DFT results

Task: estimate the mTASK result for a W-on-vanadium substitution (W_{V}) in zircon-type VBiO4 (25% W).
Answer: net μ_spin per cell 1 μB and largest atomic spin magnetic moment 0.557 μB

Q: What does r²SCAN give for a neutral B monovacancy (V_{B}) in rhombohedral GaCrB2O6 (R-3, no. 148) (40-atom cell)?
A: The net μ_spin per cell is 9 μB and the largest atomic spin magnetic moment is 2.865 μB.